First-principles data

Ni₂Ir (space group No. 139) was studied in r²SCAN, where its EFG Vzz (Ir) equals 3.52 ×10²¹ V/m² and its ηQ(Ir) equals 0.00.

Sr₂OsO₅ (space group No. 62) was studied in r²SCAN, where its EFG Vzz (Os) equals 16.0 ×10²¹ V/m², its ηQ(Os) equals 0.85, its Os quadrupolar coupling constant CQ (absolute value) equals 332 MHz and its highest nuclear quadrupole resonance frequency of osmium equals 185 MHz.